Compound & Space group & Functional & Cell volume per atom [Å3/atom] \\
\hline
Ni2ZnIn2 & No. 71 & r2SCAN & 16 \\
Sc3B4 & Immm & r2SCAN & 12 \\
CdMn(CO3)2 & R-3 & r2SCAN+U & 11 \\
Zr3Rh2Pd & No. 123 & r2SCAN & 18 \\
AcAg2InF8 & No. 10 & r2SCAN & 15 \\
TlLaTiS4 & No. 11 & r2SCAN+rVV10 & 27 \\
Ba2Pt6GaAs & No. 166 & r2SCAN & 22 \\
LiCa2PuTe4 & No. 10 & r2SCAN+rVV10 & 31 \\
NaSmSiO4 & Pnma & r2SCAN & 14 \\
ScAu2Zn2Ga2 & No. 166 & r2SCAN & 17 \\
KLi2AgI4 & No. 121 & r2SCAN+rVV10 & 34 \\
Pt7ZnSi2 & I4/mmm & r2SCAN & 15 \\
YRhNpO6 & P-31c & r2SCAN+U & 13 \\
Ti8IrSn2 & No. 71 & r2SCAN & 18 \\
Na3CaPu2S6 & C2/m & r2SCAN & 23 \\
MoCo2Ru & No. 123 & r2SCAN & 13 \\
RuBi4 & P4/nbm & r2SCAN+rVV10 & 27 \\
Ru2HfSi & No. 63 & r2SCAN & 15 \\
Ni2PtZn & I-4m2 & r2SCAN & 12 \\
BaZnGa & No. 12 & r2SCAN & 27 \\
La8NiRuRh2 & No. 10 & r2SCAN & 33 \\
Mn5O9F & No. 1 & r2SCAN+U+rVV10 & 11 \\
Pd8Bi2S & No. 71 & r2SCAN & 17 \\
Ti3RuS6 & R-3 & r2SCAN & 17 \\
Hf6Fe16Si7 & No. 225 & r2SCAN & 13 \\
K2AcNpO6 & P21/c & r2SCAN & 17 \\
Rh2Ir3Pt2 & No. 65 & r2SCAN & 15 \\
TlPbCoCl5 & C2/c & r2SCAN+U+rVV10 & 30 \\
In7Sn2Bi3 & No. 10 & r2SCAN+rVV10 & 28 \\
SrPtRuO6 & No. 149 & r2SCAN & 14 \\
W3MoTe2Se4S2 & No. 156 & r2SCAN+rVV10 & 21 \\
Sr3Nb2MoO9 & No. 164 & r2SCAN+U & 13 \\